Al4PAsSb2 (R3m) was studied in r2SCAN, where its crystal density equals 3.734 g/cc, its nearest-neighbor distance averaged over all atoms equals 2.497 Å, its unit-cell parameter a equals 4.154 Å, its unit-cell parameter c equals 40.83 Å and its average Al-site bond length (4 nearest neighbors) equals 2.549 Å.

GaCoGe (No. 216) was studied in SCAN, where its average volume per atom equals 14.4 Å^3/atom.

GaIrTiMg (No. 216) was studied in SCAN+rVV10, where its heat of formation equals -0.74 eV atom⁻¹.

InZn2YMg (No. 119) was studied in HSE06, where its average volume per atom equals 21.2 Å^3/atom.

B2 RhAl (Pm-3m) (-3% biaxial strain in the (110) plane, other dimensions held) was studied in GW (G0W0 from PBEsol), where its calculated VBM–CBM gap equals 0.00 eV.

ZnPtHfMg (No. 216) (-0.75% biaxial strain in the (001) plane) was studied in HSE12s (remark: without LO-TO splitting), where its top zone-centre optical mode equals 274 cm^-1.

ZrOSe (No. 129) was studied in PET-OMAD-S (machine-learned potential), where its average volume per atom equals 14.6 Å^3/atom.

Within PET-MAD-S 1.6 (machine-learned potential), Hg5S2Se2Te (No. 44) is found to have a shear modulus (VRH average) of 12.99 GPa, an aggregate Young's modulus Y (VRH) of 35.70 GPa, a ν_VRH of 0.374, a polycrystalline longitudinal elastic wave velocity vl of 2.904 km/s, a polycrystalline shear wave velocity of 1.303 km/s and a Debye temperature derived from elastic moduli of 141.8 K.

Within r2SCAN, TiLaAs2 (No. 166) is found to have an intrinsic resistivity at 300 K of 36.2 μΩ·cm.

CrMn2Pt (P4/mmm) was studied in PBEsol (remark: doubtful), where its unit-cell parameter a equals 3.693 Å, its unit-cell parameter c equals 3.608 Å, its crystal density equals 12.04 g/cc and its nearest-neighbor distance averaged over all atoms equals 2.582 Å.

Within MACE-MPA-0+D3(BJ) (machine-learned potential), TiZr2S3H3I3 (No. 8) is found to have a heat of formation of -1.13 eV atom⁻¹.

Within PBEsol, w-BN (No. 186) is found to have a second-order elastic constant C44 of 332.8 GPa, a highest zone-center phonon frequency of the computed cell of 1144 cm^-1, a ν_VRH of 0.123, a polycrystalline longitudinal elastic wave velocity vl of 16.09 km/s, a polycrystalline shear wave velocity of 10.55 km/s and a Debye temperature derived from elastic moduli of 1905 K. As measured, it has a longitudinal speed of sound of 16000 m/s (wurtzite, orientational average, inelastic X-ray scattering), a transverse speed of sound of 11450 m/s (wurtzite, orientational average, inelastic X-ray scattering) and a Debye temperature of 1400 K (wurtzite, 300 K). As measured, BN (cubic, F-43m) has a Poisson's ratio of 0.15.